Computed values

Compound, Case, Theory, Remark, Infrared intensity per cell for polarization perpendicular to the surface [km/mol]
clean Si(001)-(2×1) surface, "band of the bend of GeH bonded to three Si (2 modes per cell) at the reacting site after the step GeH4(g) → GeH3* + H* (at neighbouring atoms of two dimers in one row (bare Ge and bare Ge)), cell area 2.4 nm²", PBEsol, not checked against measurements; the product may have lower forms, 0.0
amorphous SiO2 with a surface OH density of 4.1 nm⁻², "band of the symmetric Si-C stretch of CH3 bonded to Si (mixed with the motion of the slab's own bonds; one mode per cell) at the reacting site after the step O-H* + SiMe3(NMe2) → O-SiMe2(NMe2)* + CH4, cell area 1.5 nm²", rev-vdW-DF2, "not checked against measurements; one small patch, and a learned potential made the glass; the product may have lower forms; less sure, as it couples to atoms that were held", 10